Computed values

compound	symmetry	case	theory	remark	result
TaNb7N8	Fmm2	-1% uniaxial strain along [001]	GGA-PBEsol	doubtful: the average over energy may be far from the value at the Fermi level itself, and can even change the other way	D(E) averaged from about 0.4 eV below to about 0.4 eV above E$_{F}$ 0.119 states/eV per atom
W$_{3}$MoS$_{4}$Se$_{4}$	Pm	under uniaxial strain of +1.5% in the [010] direction	GFN1-xTB (tight binding)	doubtful	electron effective mass 0.98 m_e